Simulation summary

Q: What does DFT-r2SCAN give for CsTe2O6 (R-3m)?
A: The calculated density is 5.69 g/cm³, the energy relative to competing phases is -99 meV/atom and the cohesion energy is 3.77 eV/atom.

Q: What does r2SCAN+U give for VCuO3 (R3c)?
A: The calculated density is 5.51 g/cm³, the energy relative to competing phases is 74 meV/atom and the Fermi-level density of states is 0.15 per eV per atom.

Task: estimate the DFT-r2SCAN result for Mg2PbO4 (Pbam).
Answer: calculated density 6.34 g/cm³ and cohesion energy 4.57 eV/atom

Task: estimate the DFT-r2SCAN result for YGdO2Se (P3m1).
Answer: calculated density 6.71 g/cm³, energy relative to competing phases 2 meV/atom and cohesion energy 6.65 eV/atom